Computed values

* alpha-quartz SiO2 [P3221], S on O's site next to Sn on Si's site, net spin 0 μB at charge 0 and 1 μB at charge -1: DD-r2SCAN (0/−1) CTL above the VBM 7.91 eV, (0/−1) CTL below the CBM 2.67 eV
* monoclinic HfO2 [P21/c], La on Hf's site next to interstitial Li, charge +2, spin 1, about C1 symmetry, nucleus: O with 1 O at 2.10 Å and 4 Hf at 2.17 to 2.49 Å, 4.81 Å from the atom with the most spin: DFT-HSE06 integrated p spin density inside the atomic PAW sphere 0.397 electrons